Within r2SCAN+D4, the (01-18) facet of BiSe3Tb in R3m is found to have an E_surf of 0.51 J m-2.
Bi31Ca16LuO64 in Cm was studied in r2SCAN+rVV10, where its ΔEf equals -1.95 eV atom⁻¹.
Within r2SCAN+rVV10, Zn3BeS4 in R3m is found to have a total magnetic moment per atom of 0.00 μB/atom.
Fe3Rh in P6_3/mmc was studied in r2SCAN, where its ΔEf equals 0.01 eV atom⁻¹.
Within r2SCAN, Pd5SnSi in P4/mmm is found to have a calculated density of 10.29 g/cm3, an energy relative to the most stable decomposition products of -21 meV/atom, an atomisation energy per atom of 4.67 eV atom⁻¹ and a total DOS at the Fermi energy of 0.15 per eV per atom.
AlIn2P3 in I-4m2 was studied in HSE06, where its computed smallest direct gap equals 2.12 eV, its computed electronic band gap Eg with SOC included equals 2.08 eV, its calculated density equals 4.06 g/cm3 and its energy relative to the most stable decomposition products equals 16 meV/atom.
Ag4Al2Zn3 in P-1 was studied in r2SCAN+rVV10, where its ΔEf equals -0.04 eV atom⁻¹.
Within the study of doping limits (r2SCAN, against HSE06's band edges), Sc3Ga5O12 in Ia-3d is found to have an n-type Fermi-level pinning position below the conduction band edge of 1.00 eV.